DFT results

Crystal & System & Theory & Remark & Result \\
\hline
amorphous InGaZnO4 (cooled at 270 K/ps) & Zn atom (bonded to 4 O; 3.80 Å from the defect) at interstitial H (charge +1; as a hydroxyl; nearest metals Ga at 2.4 Å, In at 2.6 Å, In at 2.8 Å, Zn at 2.9 Å and Ga at 3.1 Å) & HSE06 on r2SCAN geometries & such values missed their lab check; a learned potential made the glass & nuclear quadrupole coupling constant C_Q of ⁶⁷Zn 25.7 MHz \\
gas-phase abstraction reaction of ZrF4 with CH3 to give ZrF3 and CH3F & - & PW6B95-D3(BJ)//ωB97X-D3(BJ) & the same calculation in ωB97M-V missed its lab check on activation energies & doublet TS enthalpy relative to isolated reactants (T = 298 K) 179.2 kJ mol⁻¹ \\
the reaction CH2NH2* → CH2* + NH2* on Si-terminated CoSi2(111) & - & rev-vdW-DF2 & not checked against measurements & energy change of the surface reaction, each species adsorbed on its own -0.86 eV \\
gaseous RuF5⁻ & quintet, anion of: ruthenium pentafluoride & B2GP-PLYP-D3(BJ)//ωB97X-D3(BJ) & a ground state's spin is unsure & electronic energy of the triplet state with respect to the quintet state 0.18 eV \\